compound, symmetry, system, functional, remark, result
In2Ga5P7, Imm2, "Pb-for-In substitution, 1-in-4 replacement", r2SCAN, doubtful: it includes the strain energy of another functional's geometry, substitutional energy 1.8 eV
ThCr2Si2-type BaRu2As2, -, "neutral Ru vacancy, 25-atom host supercell", LDA, -, N(E) within ~0.4 eV of EF 0.485 states/eV per atom
Al4P2AsSb, R3m, "(11-20) surface, 8.1 Å film", PBEsol+D3(BJ), -, theoretical band gap 0.9 eV
Ga7As2P2Sb3, P1, -, PET-OMAD-S (machine-learned potential), -, average volume per atom 24 Å3/atom